{"compound": "Al2SiS", "space_group": "I-42d, #122", "system": "-2% [100] uniaxial strain", "method": "r²SCAN", "c [Å]": 11.31, "ρ_calc [g/cm³]": 2.209, "avg. NN distance r_NN [Å]": 2.401, "distance from sulfur to the closest atom in its first coordination shell [Å]": 2.410, "largest S–ligand distance in the first coordination shell [Å]": 2.421, "mean lateral strain ε_lat [%]": 0.716}
{"compound": "dimanganese arsenide", "space_group": "P4/nmm, #129", "system": "+2% [100] uniaxial strain", "method": "r²SCAN", "c [Å]": 6.503, "ρ_calc [g/cm³]": 6.484, "avg. NN distance r_NN [Å]": 2.575, "distance from manganese to the closest atom in its first coordination shell [Å]": 2.564, "largest Mn–ligand distance in the first coordination shell [Å]": 3.477, "experiment": "unstrained Mn2As (Cu2Sb type, P4/nmm): a = 3.76, c = 6.27 Å"}
{"compound": "B4N2PAs", "space_group": "R3m, #160", "system": "+0.8% [11-20] uniaxial strain", "method": "r²SCAN", "c [Å]": 28.99, "ρ_calc [g/cm³]": 3.963, "avg. NN distance r_NN [Å]": 1.707, "distance from arsenic to the closest atom in its first coordination shell [Å]": 1.905, "largest As–ligand distance in the first coordination shell [Å]": 2.054, "mean lateral strain ε_lat [%]": -0.183}
{"compound": "CaCs2S2O8", "space_group": "R-3m, #166", "method": "r²SCAN", "remark": "doubtful: two programs disagree under PBEsol", "c [Å]": 23.48}